Formula, Symmetry, System, Functional, Result
orthorhombic AgCu₂O₄, Imma, -, DFT (PBEsol), "average DOS within approximately ±0.4 eV of the Fermi level 0.465 states/eV per atom; E_rel (reference: P-1 ordering, 67% unlike pairs) 45.90 meV per atom"
trigonal NaGeBiTe₃, P3m1, +1% strain applied along the [0001] axis, HSE06 hybrid DFT, lattice parameter a 4.348 Å; lattice parameter c 11.37 Å; crystallographic density Dx 6.131 g/cm³; mean nearest-neighbour (NN) spacing 3.070 Å; shortest Ge–neighbor distance in the first coordination shell 2.899 Å; maximum first-shell Ge–neighbour separation r_max 3.199 Å
rhombohedral Ag₂ZrCl₆, R-3, -, GW (G0W0@r2SCAN), calculated lowest direct band-gap energy E_dir 4.724 eV
orthorhombic Ru₂Ni₃Al₃Si₂, Amm2, "(001) in-plane biaxial strain of +3%, no out-of-plane cell relaxation", r2SCAN meta-GGA, "average DOS within approximately ±0.2 eV of the Fermi level 0.311 states/eV per atom; strain energy 31.27 meV per atom; average in-plane normal stress (+ tensile, − compressive) 12.89 GPa"